rev-vdW-DF2 gives SiH3 adsorbed on Ru/Si-terminated CsCl-type RuSi(110) precovered with 14.4 Si per nm² (0.97 nm² cell) (remark: the surface itself rearranges) a minimum Si-Si bond length between adsorbate and surface of 2.35 angstrom and an internal Si-H bond length of the adsorbate of 1.50 angstrom.
rev-vdW-DF2 predicts that SiH$_2$I adsorbed on Ni/Si-terminated NiSi(111) precovered with 1.9 dmap per nm² (1.54 nm² cell, dmap: 1-dimethylamino-2-propoxide) (remark: the layer has a lower arrangement that the search missed) has a minimum Si-Si bond length between adsorbate and surface of 2.34 angstrom, an internal Si-H bond length of the adsorbate of 1.50 angstrom and an internal Si-I bond length of the adsorbate of 2.53 angstrom.
rev-vdW-DF2 gives SiH$_3$SiH$_2$(ads) on Mo$_3$Si(110) with Si termination and a precoverage of 14.8 Si/nm² (slab cell with a surface area of 1.35 nm²) (remark: the layer has a lower arrangement that the search missed) a minimum Si-Si bond length between adsorbate and surface of 2.36 angstrom, an internal Si-H bond length of the adsorbate of 1.50 angstrom and a Si–Si bond distance in the adsorbate of 2.35 angstrom.